Calculated properties

H interstitial near the interface between HfO2 and In-terminated InP(001), 6.2 Å into the InP from interface 2, the lower cation-terminated (001) face of InP against HfO2, bonded to 1 P at charge +1, bonded to 1 In at charge -1; HISS (remark: one site in one model; one charge is only metastable; its depth differs with its charge; the same calculation in HSE06 missed its lab check); (+1/0) charge transition level above the VBM of InP 1.97 eV